Simulation summary

r²SCAN on PBEsol geometries run on Al3Sc (space group Pm-3m), randomly placed Hf atoms on Sc sites, 12.0 per 100 lattice sites, or 48% of the Sc sites finished: density of states at the Fermi level = 0.28 states/(eV atom)
RPBE on rescaled r²SCAN geometries run on molybdenum (Mo) (space group Im-3m), freestanding 1.18-nm-thick (111)-oriented thin film, slab of 13 atomic layers, ordered Cl adlayer (5.8 atoms/nm²) on the top surface finished: density of states at the Fermi level (per atom of the conductor) = 0.689 states/(eV atom)